Crystal  Space group  System  Functional  Remark  Result
Ag4In  R-3m  (10-11) surface, 7.7 Å film  HSE  -  density of states within about 0.2 eV of the Fermi energy 0.299 states/eV per atom
CoPt<sub>2</sub> (110)  #139  9.6 Å slab  HSE03  -  density of states within about 0.2 eV of the Fermi energy 0.334 states/eV per atom; spin polarization P close to the Fermi level -14.77 %; largest atomic spin magnetic moment 2.596 μ_B
MoPd<sub>5</sub>  #189  -  r²SCAN  -  density of states within about 0.2 eV of the Fermi energy 0.949 states/eV per atom
Sr<sub>2</sub>MgZn  -  (110)-cut slab, ~8 Å thick  HSE  doubtful  density of states within about 0.2 eV of the Fermi energy 0.883 states/eV per atom
Rh<sub>4</sub>InSn<sub>6</sub> (001)  #121  9.7 Å slab  r2SCAN+SOC  doubtful  density of states within about 0.2 eV of the Fermi energy 0.438 states/eV per atom
RuPtNiAl<sub>3</sub> (110)  #99  4.3 Å slab  HSE  -  density of states within about 0.2 eV of the Fermi energy 0.537 states/eV per atom
BaAg<sub>2</sub>In<sub>2</sub> (100)  #129  4.8 Å slab  r2SCAN+SOC  -  density of states within about 0.2 eV of the Fermi energy 0.612 states/eV per atom
Ru<sub>3</sub>Co  #194  -  vdW-DF-C09  -  density of states within about 0.2 eV of the Fermi energy 0.946 states/eV per atom
V<sub>4</sub>WRu (101)  #123  11.3 Å slab  r2SCAN+SOC  -  density of states within about 0.2 eV of the Fermi energy 0.793 states/eV per atom
Mg<sub>6</sub>IrPd<sub>2</sub> (10-10)  #164  7.9 Å slab  GGA-PBEsol  doubtful  density of states within about 0.2 eV of the Fermi energy 0.411 states/eV per atom
Tb2B2C3  Cmmm  -  HSE  -  density of states within about 0.2 eV of the Fermi energy 0.096 states/eV per atom; spin polarization P close to the Fermi level -35.66 %; largest atomic spin magnetic moment 5.988 μ_B
Sc2Ni2In  P4/mbm  (100) surface, 10.6 Å film  r²SCAN  doubtful  density of states within about 0.2 eV of the Fermi energy 0.587 states/eV per atom